r²SCAN gives La2Ir2Si in C2/c a L* of 74, an a* value of 2, a CIE b* of 0.00 and a chroma in the CIE L*a*b* colour space of 3.

r²SCAN gives tetragonal GeRh4Sb3Sr2 in #115 a mean net atomic charge of Sr from Bader analysis of 1.41 e, a mean net atomic charge of Rh from Bader analysis of -0.75 e, a mean net atomic charge of Ge from Bader analysis of 0.03 e and a mean net atomic charge of Sb from Bader analysis of 0.06 e.

r2SCAN+rVV10 predicts that triclinic Br15La10Ru2 in #2 has a ΔHf of -1.81 eV atom⁻¹.

r2SCAN shifted to the HSE06 gap predicts that monoclinic O6SbScSr2 in #12 has a refractive index at 589 nm for light polarized along b of 1.92, a refractive index at 589 nm normal to the bc plane of 1.92 and a RI at 589 nm (along c) of 1.94.

r²SCAN gives tetragonal Ge3Rh4ScY2 in #115 an absorption cross section per unit volume of a small sphere in water from 400 to 700 nm of 15 μm²/μm³ and an absorption cross section per unit volume of a small sphere in water from 700 to 1350 nm of 6.7 μm²/μm³.

r2SCAN+rVV10 gives orthorhombic AuCaTe3Y in #62 a hole mass along the b-axis of 0.20 m0, a mh* along c of 1.4 m0 and a hole effective mass along [100] of 2.6 m0.

r2SCAN+rVV10 shifted to the HSE06 gap predicts that triclinic AsCuO2 in #2 has a refractive index n at 24° from [100] (λ = 589 nm) of 2.20, a n (λ = 589 nm, E at 39° to c) of 2.29 and a refractive index for 589 nm light polarised at an angle of 7° to the b-axis of 2.62.

HSE predicts that orthorhombic Ag2NiO4P in #31 has a theoretical band-gap energy of 0.00 eV.

r²SCAN predicts that orthorhombic MgS3Sr2 in #62 has a S 3p orbital occupancy per atom of 5.5 and an occupied S 3p band center relative to the valence band maximum of -1.47 eV.

r²SCAN gives ZrTiMn in Imma a stiffness matrix element C11 of 172 GPa, a stiffness matrix element C12 of 56.6 GPa, a stiffness matrix element C13 of 50.2 GPa, a stiffness matrix element C22 of 145 GPa, a stiffness matrix element C23 of 56.4 GPa and a stiffness matrix element C33 of 134 GPa.

r²SCAN predicts that hexagonal As2Hf6Ni in #189 has a volume of 18.7 Å3/atom.

r²SCAN predicts that tetragonal SbTiZn in #129 has a ΔHf of -0.41 eV atom⁻¹.